First-principles data

## gaseous WF5(OEt), name: ethoxopentafluorotungsten
ωB97M-V//ωB97X-D3(BJ) results
O(2p) character of the hole left by vertical ionisation: 50 %
C(2p) character of the hole left by vertical ionisation: 24 %
F(2p) character of the hole left by vertical ionisation: 12 %
H(1s) character of the hole left by vertical ionisation: 8 %
W(5d) character of the hole left by vertical ionisation: 4 %
rms radius of the orbital vacated by ionization without geometry relaxation: 1.7 Å

## gaseous SiMe(OEt)3, name: triethoxy(methyl)silane
ωB97M-V//ωB97X-D3(BJ) results
O(2p) character of the hole left by vertical ionisation: 69 %
C(2p) character of the hole left by vertical ionisation: 20 %
H(1s) character of the hole left by vertical ionisation: 8 %
rms radius of the orbital vacated by ionization without geometry relaxation: 2.2 Å

## gaseous B(O)H, name: hydridooxoboron
ωB97M-V//ωB97X-D3(BJ) results
O(2p) character of the hole left by vertical ionisation: 77 %
B(2p) character of the hole left by vertical ionisation: 19 %
rms radius of the orbital vacated by ionization without geometry relaxation: 0.9 Å

## gaseous In(OMe)3, name: trimethoxoindium
ωB97M-V//ωB97X-D3(BJ) results
O(2p) character of the hole left by vertical ionisation: 79 %
H(1s) character of the hole left by vertical ionisation: 13 %
C(2p) character of the hole left by vertical ionisation: 5 %
rms radius of the orbital vacated by ionization without geometry relaxation: 1.6 Å

## gaseous AcOMe, name: methyl acetate
ωB97M-V//ωB97X-D3(BJ) results
O(2p) character of the hole left by vertical ionisation: 86 %
C(2p) character of the hole left by vertical ionisation: 10 %
rms radius of the orbital vacated by ionization without geometry relaxation: 1.3 Å

## gaseous Zn(dmae)2, name: bis(2-dimethylaminoethoxo)zinc
ωB97M-V//ωB97X-D3(BJ) results
O(2p) character of the hole left by vertical ionisation: 74 %
H(1s) character of the hole left by vertical ionisation: 12 %
C(2p) character of the hole left by vertical ionisation: 5 %
N(2p) character of the hole left by vertical ionisation: 4 %
rms radius of the orbital vacated by ionization without geometry relaxation: 1.9 Å

## gaseous BeO, name: beryllium monoxide
ωB97M-V//ωB97X-D3(BJ) results
O(2p) character of the hole left by vertical ionisation: 90 %
contribution from outside the free atoms' occupied shells to the orbital emptied by vertical ionisation: 9 %
rms radius of the orbital vacated by ionization without geometry relaxation: 1.0 Å

## gaseous MoO2H2, name: dihydridodioxomolybdenum
ωB97M-V//ωB97X-D3(BJ) results
O(2p) character of the hole left by vertical ionisation: 98 %
rms radius of the orbital vacated by ionization without geometry relaxation: 1.6 Å

## gaseous SnF(OH)3, name: fluorotrihydroxotin
ωB97M-V//ωB97X-D3(BJ) results
O(2p) character of the hole left by vertical ionisation: 98 %
rms radius of the orbital vacated by ionization without geometry relaxation: 1.9 Å

## gaseous Ge(OH)(OtBu), name: (tert-butoxo)(hydroxo)germanium
ωB97M-V//ωB97X-D3(BJ) results
O(2p) character of the hole left by vertical ionisation: 42 %
Ge(4s) character of the hole left by vertical ionisation: 21 %
Ge(4p) character of the hole left by vertical ionisation: 17 %
C(2p) character of the hole left by vertical ionisation: 12 %
rms radius of the orbital vacated by ionization without geometry relaxation: 2.0 Å

## gaseous GeCl3(OMe), name: trichloro(methoxy)germane
ωB97M-V//ωB97X-D3(BJ) results
O(2p) character of the hole left by vertical ionisation: 71 %
H(1s) character of the hole left by vertical ionisation: 13 %
Cl(3p) character of the hole left by vertical ionisation: 8 %
C(2p) character of the hole left by vertical ionisation: 6 %
rms radius of the orbital vacated by ionization without geometry relaxation: 1.5 Å

## gaseous GeF4(OH2), name: aquatetrafluorogermanium
ωB97M-V//ωB97X-D3(BJ) results
O(2p) character of the hole left by vertical ionisation: 58 %
F(2p) character of the hole left by vertical ionisation: 41 %
rms radius of the orbital vacated by ionization without geometry relaxation: 1.7 Å